With GGA-PBEsol, we obtain for the Au-Pd-In compound Au2Pd2In [C2/m] (remark: doubtful) a direction-averaged ωp of 7.251 eV.
Calculations on L12 Au3Ni [Pm-3m] with r²SCAN yield a direction-averaged ωp of 5.925 eV and a ρ0λ averaged over transport directions of 9.390 10⁻¹⁶ Ω m².
Calculations on the Hf-Nb-Pd compound HfNbPd [P4/nmm] (cell parameters taken from HfNbAg) with r²SCAN (remark: doubtful) yield a direction-averaged ωp of 4.221 eV and an in-plane Drude plasma frequency of 4.314 eV.
Calculations on BaLaAg2Sn2 [P-3m1] with r²SCAN yield a direction-averaged ωp of 2.607 eV, an in-plane Drude plasma frequency of 2.922 eV, an unscreened plasma frequency along c of 1.819 eV, a ρ0λ averaged over transport directions of 34.64 10⁻¹⁶ Ω m², an ab-plane ρ × λ of 28.53 10⁻¹⁶ Ω m² and a (ρλ)_c of 60.54 10⁻¹⁶ Ω m².
Calculations on Ba3AlO [Pm-3m] with GGA-PBEsol yield a direction-averaged ωp of 3.339 eV, a ρ0λ averaged over transport directions of 15.64 10⁻¹⁶ Ω m², a Voigt-Reuss-Hill Poisson ratio ν_VRH of 0.289, an isotropic aggregate VP of 3.556 km s⁻¹, a polycrystalline transverse sound velocity of 1.936 km s⁻¹ and a Debye temperature from elastic wave velocities of 204.3 K.
With GGA-PBEsol, we obtain for hafnium zirconium oxide (Hf3ZrO) [Pm-3m] a direction-averaged ωp of 4.866 eV, a ρ0λ averaged over transport directions of 10.65 10⁻¹⁶ Ω m², a Voigt-Reuss-Hill Poisson ratio ν_VRH of 0.271, an isotropic aggregate VP of 4.579 km s⁻¹, a polycrystalline transverse sound velocity of 2.568 km s⁻¹ and a Debye temperature from elastic wave velocities of 325.9 K.
With r²SCAN, we obtain for the Au-Zr-Al compound Au2ZrAl [P4/mmm] (cell parameters taken from Au2AgAl) a direction-averaged ωp of 6.609 eV, an in-plane Drude plasma frequency of 7.321 eV, an unscreened plasma frequency along c of 4.885 eV, a ρ0λ averaged over transport directions of 8.482 10⁻¹⁶ Ω m², an ab-plane ρ × λ of 6.876 10⁻¹⁶ Ω m² and a (ρλ)_c of 15.92 10⁻¹⁶ Ω m².
Calculations on the Sc-Ir-Cu compound Sc3Ir2Cu [P4/mmm] with r²SCAN yield a direction-averaged ωp of 4.722 eV, an in-plane Drude plasma frequency of 4.370 eV, an unscreened plasma frequency along c of 5.358 eV, a ρ0λ averaged over transport directions of 13.74 10⁻¹⁶ Ω m², an ab-plane ρ × λ of 15.65 10⁻¹⁶ Ω m² and a (ρλ)_c of 11.04 10⁻¹⁶ Ω m².